Computed values

At the rev-vdW-DF2 level, HfCl4 adsorbed on bare β-Mo2N(001) (coverage 0.69 per nm², intact) (remark: the surface is metastable, as it has a lower form) shows a shortest bond from adsorbate Hf to surface Mo of 2.93 Å.